At the DFT (PBEsol) level, Au6CdZrS6 (R3) shows a density of 8.025 g/cm³, a mean distance to the nearest neighbour of 2.370 Å, a lattice constant a of 7.778 Å, a lattice constant c of 18.70 Å and a mean distance from S to its 3 nearest neighbours of 2.426 Å. According to DFT (PBEsol), monoclinic As5 Ga3 In3 P1 (Cm, no. 8) has a density of 5.313 g/cm³, a mean distance to the nearest neighbour of 2.486 Å, a lattice constant a of 7.145 Å, a lattice constant b of 12.38 Å, a lattice constant c of 7.184 Å and a β of the conventional cell of 109.3 °. At the DFT (PBEsol) level, orthorhombic Al1 As2 Ga1 In2 Sb2 (Pmm2, no. 25) shows a density of 5.244 g/cm³, a mean distance to the nearest neighbour of 2.580 Å, a lattice constant a of 4.298 Å, a lattice constant b of 8.684 Å, a lattice constant c of 6.105 Å and a mean distance from Sb to its 4 nearest neighbours of 2.711 Å. At the DFT (PBEsol) level, hexagonal Zn1 Zr3 (P6_3/mmc, no. 194) shows a density of 7.086 g/cm³, a mean distance to the nearest neighbour of 2.962 Å, a lattice constant a of 6.072 Å, a lattice constant c of 4.977 Å, a mean distance from Zr to its 12 nearest neighbours of 3.045 Å and a mean distance from Zn to its 12 nearest neighbours of 3.025 Å. According to r2SCAN meta-GGA, monoclinic Nb1 O10 Ta1 V2 (Pm, no. 6) has a density of 4.175 g/cm³, a mean distance to the nearest neighbour of 1.779 Å, a lattice constant a of 5.126 Å, a lattice constant b of 3.406 Å, a lattice constant c of 12.20 Å and a β of the conventional cell of 90.05 °. According to DFT (PBE), orthorhombic B4 Fe4 Ni1 Pd1 Pt2 (Amm2, no. 38) has a density of 10.91 g/cm³, a lattice constant a of 4.531 Å, a lattice constant b of 7.311 Å and a lattice constant c of 7.554 Å. According to r2SCAN meta-GGA, monoclinic Ba2 Ca15 Sr1 (C2/m, no. 12) has a density of 1.932 g/cm³, a mean distance to the nearest neighbour of 3.964 Å, a lattice constant a of 13.36 Å, a lattice constant b of 12.06 Å, a lattice constant c of 11.36 Å and a β of the conventional cell of 115.2 °. According to r2SCAN meta-GGA, trigonal As1 Cs3 I9 Sb1 (P3m1, no. 156) has a density of 4.527 g/cm³, a mean distance to the nearest neighbour of 3.163 Å, a lattice constant a of 8.435 Å, a lattice constant c of 10.34 Å, a mean distance from Sb to its 6 nearest neighbours of 3.019 Å and a mean distance from As to its 6 nearest neighbours of 2.905 Å. According to DFT-LDA, Ge18SnSi (Cm) has a density of 5.319 g/cm³, a mean distance to the nearest neighbour of 2.432 Å, a lattice constant a of 32.69 Å, a lattice constant b of 4.018 Å, a lattice constant c of 6.932 Å and a β of the conventional cell of 94.22 °. According to DFT (PBEsol), orthorhombic Ba1 F7 H1 Pb2 Sr1 (Amm2, no. 38) has a density of 6.201 g/cm³, a mean distance to the nearest neighbour of 2.460 Å, a lattice constant a of 4.231 Å, a lattice constant b of 8.286 Å, a lattice constant c of 11.82 Å and a mean distance from Sr to its 8 nearest neighbours of 2.520 Å. At the DFT (PBEsol) level, cubic Cd3 Ga1 Pt2 (Pn-3m, no. 224) shows a density of 10.84 g/cm³, a mean distance to the nearest neighbour of 2.707 Å, a lattice constant a of 6.251 Å, a mean distance from Cd to its 4 nearest neighbours of 2.707 Å and a mean distance from Ga to its 4 nearest neighbours of 2.707 Å. According to DFT (PBEsol), monoclinic La1 Nb1 O8 Sc1 Ta1 (Cm, no. 8) has a density of 6.110 g/cm³, a mean distance to the nearest neighbour of 1.976 Å, a lattice constant a of 14.92 Å, a lattice constant b of 3.888 Å, a lattice constant c of 5.503 Å and a β of the conventional cell of 94.05 °. According to DFT (PBE), tetragonal Mg1 Se2 Zn1 (P-4m2, no. 115) has a density of 4.073 g/cm³, a mean distance to the nearest neighbour of 2.521 Å, a mean distance from Zn to its 4 nearest neighbours of 2.502 Å and a mean distance from Mg to its 4 nearest neighbours of 2.580 Å. At the r2SCAN meta-GGA level, K2Bi3Pb (R-3m) shows a density of 7.021 g/cm³, a mean distance to the nearest neighbour of 3.528 Å, a lattice constant a of 6.797 Å, a lattice constant c of 16.18 Å, a mean distance from Bi to its 6 nearest neighbours of 3.377 Å and a mean distance from Pb to its 6 nearest neighbours of 3.335 Å. According to DFT (PBEsol), monoclinic Ge1 Si9 Sn2 (Cm, no. 8) has a density of 3.482 g/cm³, a mean distance to the nearest neighbour of 2.392 Å, a lattice constant a of 6.897 Å, a lattice constant b of 11.95 Å, a lattice constant c of 6.906 Å and a β of the conventional cell of 109.4 °. According to DFT (PBE), orthorhombic Nb1 O7 Y3 (Cmcm, no. 63) has a density of 5.363 g/cm³, a mean distance to the nearest neighbour of 2.096 Å, a lattice constant a of 10.59 Å, a lattice constant b of 7.351 Å, a lattice constant c of 7.504 Å and a mean distance from Y to its 4 nearest neighbours of 2.295 Å.